Computed values

As2 Nb5 P4 Ta1 in P1, No. 1, neutral antisite As on the Nb sublattice (site 5 of 5), relative to the pure elements, supercell of 48 atoms by SCAN+rVV10 (remark: doubtful: it includes the strain energy of another functional's geometry) => defect formation enthalpy ΔHf 4.3 eV
Cs1 H1 Se1 in R3m, No. 160, neutral native H interstitial, relative to the pure elements, supercell of 36 atoms by r2SCAN meta-GGA => defect formation enthalpy ΔHf 1.3 eV
ZrSe2Br2 in C2/m, neutral Se interstitial, 30-atom cell, from the pure elements by rVV10 => defect formation enthalpy ΔHf 1.0 eV
ordered In₀.₃₇₅Ga₀.₁₂₅Al₀.₅N in Cm, No. 8, neutral missing Al atom (site 3 of 4), relative to the pure elements, supercell of 32 atoms by HSE06 hybrid DFT (remark: doubtful: it includes the strain energy of another functional's geometry) => defect formation enthalpy ΔHf 9.4 eV
Bi1 Ca1 Cu1 in P31m, No. 157, neutral antisite Bi on the Ca sublattice, relative to the pure elements, supercell of 27 atoms by SOGGA11 (remark: doubtful: it includes the strain energy of another functional's geometry) => defect formation enthalpy ΔHf 3.2 eV
PbCdSn2Te4 in P2/m, neutral Te vacancy (next to 1 Cd, 2 Pb and 3 Sn), 32-atom cell, from the pure elements by r2SCAN meta-GGA => defect formation enthalpy ΔHf 2.1 eV
Cu1 Ga1 O6 Si2 in R3, No. 146, neutral antisite Cu on the Ga sublattice, relative to the pure elements, supercell of 40 atoms by PET-OMat-S (machine-learned potential) => defect formation enthalpy ΔHf 1.6 eV
Cd5 Se6 Zn1 in P1, No. 1, neutral missing Se atom (site 5 of 6), relative to the pure elements, supercell of 24 atoms by rSCAN (remark: doubtful: it includes the strain energy of another functional's geometry) => defect formation enthalpy ΔHf 2.9 eV